AlGeSiO6 [P2], -0.8% biaxial strain in the (001) plane; DFT-LDA; density of states N(E) averaged over approximately EF ± 0.2 eV 0.763 states/eV per atom; E_strained − E_unstrained 0.681 meV atom⁻¹; average in-plane stress (tensile positive) -0.783 GPa
PtSiCSn [P3m1], +1.5% biaxial strain in the (0001) plane, other dimensions held; rev-vdW-DF2; density of states N(E) averaged over approximately EF ± 0.2 eV 0.333 states/eV per atom; E_strained − E_unstrained 4.923 meV atom⁻¹; average in-plane stress (tensile positive) 3.175 GPa
ZrSe2 [Fm-3m]; rev-vdW-DF2 (remark: doubtful); density of states N(E) averaged over approximately EF ± 0.2 eV 0.480 states/eV per atom
RuWHf2N4 [Pmmm]; DFT-LDA; density of states N(E) averaged over approximately EF ± 0.2 eV 0.560 states/eV per atom
TaNbSi [Ima2], on the lattice of HfTaSi; DFT (PBEsol); density of states N(E) averaged over approximately EF ± 0.2 eV 0.649 states/eV per atom
Ni2LaGe2 [I4/mmm]; DFT (PBE); density of states N(E) averaged over approximately EF ± 0.2 eV 0.813 states/eV per atom
MoGeSi [I4mm], +1.5% uniaxial strain along [001], other dimensions held; DFT (PBE); density of states N(E) averaged over approximately EF ± 0.2 eV 0.150 states/eV per atom; avg. Fermi velocity vF 4.065 10⁵ m/s; E_strained − E_unstrained 3.711 meV atom⁻¹; applied uniaxial stress (σ > 0 for tension) 5.051 GPa
NiTiSi2 [P4/mmm], +0.75% biaxial strain in the (110) plane; DFT (PBE); density of states N(E) averaged over approximately EF ± 0.2 eV 0.488 states/eV per atom; avg. Fermi velocity vF 4.057 10⁵ m/s
fluorite-type Ga2Pt, -0.8% biaxial strain in the (001) plane; vdW-DF-cx; density of states N(E) averaged over approximately EF ± 0.2 eV 0.409 states/eV per atom; avg. Fermi velocity vF 10.04 10⁵ m/s; E_strained − E_unstrained 0.421 meV atom⁻¹; average in-plane stress (tensile positive) -0.566 GPa
NiPtTi2Si4 [Pm]; DFT (PBE); density of states N(E) averaged over approximately EF ± 0.2 eV 0.374 states/eV per atom
Heusler Zn2CuAu [Fm-3m]; r2SCAN meta-GGA; density of states N(E) averaged over approximately EF ± 0.2 eV 0.234 states/eV per atom; avg. Fermi velocity vF 14.20 10⁵ m/s
Y2VN2O2 [P-6m2], at 2.5 GPa; r2SCAN meta-GGA; density of states N(E) averaged over approximately EF ± 0.2 eV 0.362 states/eV per atom; spin polarization ratio near the Fermi energy 91.19 %; highest spin moment of any atom 0.940 Bohr magnetons
SiC [P63/mmc]; DFT (PBEsol); density of states N(E) averaged over approximately EF ± 0.2 eV 0.107 states/eV per atom
Cr2SbP2 [P63/mmc]; rev-vdW-DF2; density of states N(E) averaged over approximately EF ± 0.2 eV 1.010 states/eV per atom
Co2LaGe2 [I4/mmm]; AM05; density of states N(E) averaged over approximately EF ± 0.2 eV 0.881 states/eV per atom
Ti2HfN3 [P-3m1], +1.6% biaxial strain in the (11-20) plane, other dimensions held; optB88-vdW; density of states N(E) averaged over approximately EF ± 0.2 eV 0.372 states/eV per atom
Ge3C [P3m1], +0.8% biaxial strain in the (0001) plane; r2SCAN meta-GGA; density of states N(E) averaged over approximately EF ± 0.2 eV 0.124 states/eV per atom; E_strained − E_unstrained 1.442 meV atom⁻¹; average in-plane stress (tensile positive) 1.726 GPa
ordered Hf0.5Ti0.5Ge [Cmmm]; DFT (PBEsol); density of states N(E) averaged over approximately EF ± 0.2 eV 0.511 states/eV per atom; avg. Fermi velocity vF 3.648 10⁵ m/s
CoVSe4 [Cmmm]; DFT (PBE); density of states N(E) averaged over approximately EF ± 0.2 eV 0.750 states/eV per atom
NbTaPdS6, atomically thin sheet; DFT (PBE); density of states N(E) averaged over approximately EF ± 0.2 eV 0.156 states/eV per atom
WNbCN [Pmm2]; DFT (PBEsol); density of states N(E) averaged over approximately EF ± 0.2 eV 0.125 states/eV per atom
Fe2OSe [P4/mmm]; DFT-LDA (remark: not the ground state); density of states N(E) averaged over approximately EF ± 0.2 eV 1.007 states/eV per atom; avg. Fermi velocity vF 3.000 10⁵ m/s; spin polarization ratio near the Fermi energy -52.74 %; highest spin moment of any atom 2.612 Bohr magnetons
KC [F-43m]; DFT (PBEsol); density of states N(E) averaged over approximately EF ± 0.2 eV 3.417 states/eV per atom; avg. Fermi velocity vF 0.861 10⁵ m/s; E − E(I41/acd) 2883 meV atom⁻¹
Hf3ZrN4 [Cmmm], at 6 GPa; PW91; density of states N(E) averaged over approximately EF ± 0.2 eV 0.320 states/eV per atom